Computed values

| Compound | Method | Energy relative to the initial configuration [eV] |
|---|---|---|
| Si: the Si(001) surface with 1 Ge and 3 H added, structure e618a3 | PBEsol | -0.31 |